Simulation summary

At the optB86b-vdW level, a (0001) thin film of ordered Mg0.75Cd0.25 (about 10 Å thick, with Pd for the outermost Cd) (remark: doubtful) shows a D(E) averaged from about 0.2 eV below to about 0.2 eV above E_F of 0.488 states/eV per atom.

At the LDA level, the (11-20) surface of CdHgSTe [P3m1] (4.3 Å film) shows a calculated electronic band gap of 1.81 eV.